Computed values

1. Ga3GeSe2 (Immm): r2SCAN meta-GGA bulk modulus 65 GPa
2. Ru2NiAl3 (P-3m1, No. 164), 7.5 GPa: DFT (PBEsol) frequency of the lowest Γ-point optical mode (negative values denote imaginary frequencies) 196.5 cm^-1
3. Sr3MgCo2O6 (C2, No. 5): HSE06 hybrid DFT (remark: not the ground state) mean atomic volume 15 Å³/atom
4. L13 Pt3Cu: r2SCAN meta-GGA mean atomic volume 14 Å³/atom